Calculated properties

According to r2SCAN-D4//ωB97X-D3(BJ), the gas-phase dissociative ionization e⁻ + SiCl(NMe2)2 → Si(NMe2)2 + Cl⁺ + 2 e⁻ (remark: not checked against measurements) has a thermodynamic threshold energy at 0 K of 16.20 eV.
According to ωB97M-V//ωB97X-D3(BJ), the gas-phase dissociative ionization e⁻ + guan → (CH3)2CHNC(N(CH3)2)NC(CH3)2 + H⁺ + 2 e⁻ (parent molecule: the neutral radical of the N,N'-diisopropyl-2-dimethylamidoguanidinato ligand) (remark: not checked against measurements) has a thermodynamic threshold energy at 0 K of 14.55 eV.
At the r2SCAN-D4//ωB97X-D3(BJ) level, the gas-phase ion-pair formation e⁻ + MoO2(OEt) → MoO(OEt)⁺ + O⁻ + e⁻ (remark: not checked against measurements) shows a thermodynamic threshold energy at 0 K of 12.71 eV.
According to r2SCAN-D4//ωB97X-D3(BJ), the gas-phase dissociative electron attachment e⁻ + AlBr3(py) → AlBr2(py)⁻ (as loosely held pieces) + Br (py: pyridine) (remark: not checked against measurements; a ground state's spin is unsure) has a thermodynamic threshold energy at 0 K of 3.23 eV.